Computed values

AsGa (F-43m, #216), Cu interstitial at a (110) APB, with an in-plane translation away from the ideal structure, q = +1 | PBEsol on rescaled r2SCAN geometries (VASP) (remark: not checked against measurements) | segregation energy at the lowest-energy site in the fault (negative = bound): -0.060 eV
Cu (Fm-3m), P on Cu's site at the top of the slip by 1/2[1-10] on (110) | RPBE on r2SCAN geometries (remark: not checked against measurements) | segregation energy at the site closest to the fault plane (negative = bound): -0.611 eV
CSi (P63mc, #186), interstitial helium at the (0001) quadruple Shockley stacking fault, (4,4) in Zhdanov notation,, polytype 4H, Zhdanov numbers along the outward normal of the Si face, net charge 0 | PBEsol on rescaled r2SCAN geometries (VASP) (remark: not checked against measurements) | segregation energy E_seg for the most favourable site at or adjacent to the fault (negative for binding): -0.004 eV
C in place of one Ti atom 2.2 Å below the TiN(100) surface, off-site relaxation of C | rev-vdW-DF2 (remark: this method missed its lab check on pure metals; metastable, as a structure with a displaced host atom lies over 1 eV lower; reference state: run without spin, though it may be magnetic) | energy of segregation from the corresponding site 4.2 Å deep to this site (negative if favorable): -0.07 eV
Rh (Fm-3m, #225), Rh vacancy at the (111) unstable stacking fault along the 1/6[11-2] slip path | r2SCAN (remark: not checked against measurements) | segregation energy at the site closest to the fault plane (negative = bound): -0.133 eV
Re (P63/mmc, #194), substitutional Sn solute on the Re site at the (0001) deformation fault (I2) | PBEsol on r2SCAN geometries (remark: not checked against measurements; the reference site may not be converged) | segregation energy at the site closest to the fault plane (negative = bound): -0.030 eV | segregation energy at the lowest-energy site near the fault (negative = bound): -0.086 eV
one phosphorus atom incorporated on the tantalum sublattice of TaSi2 at 0.8 Å below the silicon-terminated (10-12) face, off-site relaxation of P | RPBE on rescaled rev-vdW-DF2 geometries (remark: the same calculation in rev-vdW-DF2 missed its lab check on pure metals; reference state: metastable, as a structure with a displaced host atom lies lower) | energy of segregation from the corresponding site 4.2 Å deep to this site (negative if favorable): -2.08 eV
Pt in place of one Co atom 0.9 Å below the Co/Si-terminated CoSi(100) surface | rev-vdW-DF2 (remark: this method missed its lab check on pure metals) | energy of segregation from the corresponding site 4.3 Å deep to this site (negative if favorable): -0.75 eV
Ru (P63/mmc, #194), substitutional Cr solute on the Ru site at the (0001) deformation fault (I2) | r2SCAN (remark: not checked against measurements) | segregation energy at the site closest to the fault plane (negative = bound): -0.106 eV
Mo (Im-3m, #229), W substituting for Mo at the unstable stacking fault for 1/2[1-11] slip on (110) | r2SCAN (remark: not checked against measurements) | segregation energy at the site closest to the fault plane (negative = bound): 0.055 eV | segregation energy at the lowest-energy site near the fault (negative = bound): 0.003 eV | Δγ per 1% of sites (dilute random solution estimate): 4.1 mJ/m²
Al3Sc (Pm-3m), Ni on Sc's site at the antiphase boundary on (111), with a shift of 1/2[1-10] | PBEsol on rescaled r2SCAN geometries (VASP) (remark: not checked against measurements; the reference site may not be converged; a lower structure may be missing) | segregation energy at the site closest to the fault plane (negative = bound): -0.507 eV
AlN (P63mc), Fe on Al's site at the I2 stacking fault on (0001), charge 0 | HSE06 on r2SCAN geometries (remark: not checked against measurements) | segregation energy at the site closest to the fault plane (negative = bound): -0.082 eV
As in place of one Si atom 2.7 Å below the Si-terminated IrSi(011) surface, axes b < a < c | rev-vdW-DF2 (remark: this method missed its lab check on pure metals; reference state: a whole plane shifted sideways, so it may depend on the slab's size) | energy of segregation from the corresponding site 4.5 Å deep to this site (negative if favorable): 0.25 eV
GaP (F-43m), As on P's site at the antiphase boundary on (110), after sliding sideways from the ideal structure, charge 0 | HSE06 on r2SCAN geometries (VASP) (remark: not checked against measurements; the reference site may not be converged) | segregation energy at the site closest to the fault plane (negative = bound): 0.023 eV | segregation energy at the lowest-energy site near the fault (negative = bound): -0.008 eV
Nb (Im-3m, #229), Mo substituting for Nb at the unstable stacking fault for 1/2[1-11] slip on (110) | r2SCAN (remark: not checked against measurements) | segregation energy at the site closest to the fault plane (negative = bound): 0.211 eV | segregation energy at the lowest-energy site near the fault (negative = bound): -0.003 eV | Δγ per 1% of sites (dilute random solution estimate): 10.1 mJ/m²
Pt in place of one Al atom 2.4 Å below the Al(111) surface | rev-vdW-DF2 (remark: this method missed its lab check on pure metals; reference state: run without spin, though it may be magnetic) | energy of segregation from the corresponding site 4.7 Å deep to this site (negative if favorable): 0.05 eV
Ge (Fd-3m, #227), substitutional Sb on the Ge site at the (111) extrinsic stacking fault, net charge +1 e | PBEsol on rescaled r2SCAN geometries (VASP) (remark: not checked against measurements) | segregation energy at the site closest to the fault plane (negative = bound): -0.025 eV | segregation energy at the lowest-energy site near the fault (negative = bound): -0.052 eV
AlRu (Pm-3m, #221), Pd substituting for Al at the (110) antiphase boundary, R = 1/2[1-11], after in-plane sliding away from the ideal structure | RPBE on r2SCAN geometries (remark: not checked against measurements) | segregation energy at the site closest to the fault plane (negative = bound): -0.476 eV
InN (P63mc), interstitial H at the I2 stacking fault on (0001), charge +1 | HSE06 on r2SCAN geometries (remark: not checked against measurements) | minimum segregation energy over sites in the planar fault, for the side of the polar fault on which the defect has the lower energy, negative if bound to the fault: -0.018 eV | minimum segregation energy over sites near the planar fault, for the side of the polar fault on which the defect has the lower energy, negative if bound to the fault: -0.028 eV
Si (Fd-3m, #227), interstitial Pt at the (111) extrinsic stacking fault, net charge 0 e | PBEsol on rescaled r2SCAN geometries (VASP) (remark: not checked against measurements) | segregation energy E_seg for the most favourable site at or adjacent to the fault (negative for binding): -0.184 eV
OZn (P63mc, #186), Sb substituting for O at a prismatic stacking fault (PSF) on (11-20), R = 1/2[1-101], q = -1 | HSE06 on r2SCAN geometries (remark: not checked against measurements) | segregation energy at the site closest to the fault plane (negative = bound): -0.879 eV
Ag (Fm-3m, #225), W substituting for Ag at the unstable stacking fault for 1/6[11-2] slip on (111) | r2SCAN (remark: not checked against measurements) | segregation energy at the site closest to the fault plane (negative = bound): 0.061 eV | segregation energy at the lowest-energy site near the fault (negative = bound): 0.003 eV | Δγ per 1% of sites (dilute random solution estimate): 3.2 mJ/m²
GaSb (F-43m, #216), germanium on an antimony site at a coherent twin boundary (CTB) on (111), twinned by rotation, not reflection, net charge -1 | HSE06 on r2SCAN geometries (remark: not checked against measurements) | dopant segregation energy at the site closest to the fault plane, taken from the side of the polar fault with the lower dopant energy, negative values meaning segregation is favored: 0.031 eV | minimum segregation energy over sites near the planar fault, for the side of the polar fault on which the defect has the lower energy, negative if bound to the fault: 0.001 eV
Ti (P63/mmc, #194), substitutional P solute on the Ti site at the (0001) deformation fault (I2) | r2SCAN (remark: not checked against measurements) | segregation energy at the site closest to the fault plane (negative = bound): -0.376 eV